Calculated properties

Ti4WCo5 (space group P4/mmm) was studied in r2SCAN, where its local magnetic moment on W equals 0.34 Bohr magnetons.
monoclinic Li7SbAs4 (space group C2/c, No. 15) was studied in r2SCAN, where its cell volume per atom equals 19.4 Å^3/atom.
Within r2SCAN, monoclinic CaEu2Cu2O6 (space group C2/c, No. 15) is found to have a net magnetic moment μ of 1.27 μ_B/atom.
Within r2SCAN, monoclinic Sr2Ca2IrO6 (space group C2, No. 5) is found to have a mean atoms-in-molecules (AIM) basin volume for Sr of 16.0 Å³, a mean atoms-in-molecules (AIM) basin volume for Ca of 12.0 Å³, a mean atoms-in-molecules (AIM) basin volume for Ir of 11.8 Å³ and a mean atoms-in-molecules (AIM) basin volume for O of 14.0 Å³.
monoclinic Cu2MnCl5 (space group Cm, No. 8) was studied in r²SCAN+U+rVV10, where its absolute value of eQV_zz/h at the manganese nucleus equals 18.2 MHz and its highest pure quadrupole resonance frequency of manganese equals 5.39 MHz.
Within r2SCAN, rhombohedral SnTa3(PO4)6 (space group R3, No. 146) is found to have a depth of the opposite-spin VBM below the overall VBM of 4.42 eV and an onset of opposite-spin states above the bottom of the conduction band of 0.10 eV.
monoclinic Zn3AsIBr2 (space group Pm, No. 6) was studied in r²SCAN+rVV10, where its per-atom electron population of the occupied I(5p) states equals 5.5, its band center ε_5p − E_VBM of occupied I states equals -2.91 eV, its per-atom electron population of the occupied Br(4p) states equals 5.6 and its band center ε_4p − E_VBM of occupied Br states equals -3.41 eV.
Within r2SCAN, orthorhombic CaYPtZn (space group Amm2, No. 38) (remark: metallic, and in good metals electrons carry most of the heat) is found to have a ratio of bulk modulus to shear modulus of 2.76, a v_l of 3.75 km/s, a transverse sound velocity of 1.85 km/s, a Debye velocity of 2.08 km/s, a θ_D of 217 K and a minimum lattice thermal conductivity κ_min of 0.51 W/(m K).
Within r2SCAN, monoclinic NdEr3S6 (space group P21/m, No. 11) is found to have a m_e* along b of 0.40 m_0, a conduction-band effective mass at 14° from the normal to the (001) plane of 0.90 m_0 and an electron effective mass in a direction tilted 14 degrees from the a axis of 1.5 m_0.
orthorhombic Ca2Au4In3 (space group Cmce, No. 64) was studied in r2SCAN, where its cell volume per atom equals 22.6 Å^3/atom.
Within r2SCAN, ReN2 (space group P21/c) is found to have a C11 of 875 GPa, a C12 of 221 GPa, a C13 of 247 GPa, a C22 of 754 GPa, a C23 of 241 GPa and a C33 of 659 GPa.
Within r2SCAN, orthorhombic Mg2PtIrO8 (space group Cmmm, No. 65) is found to have a formation energy from the elements of -1.33 eV atom⁻¹.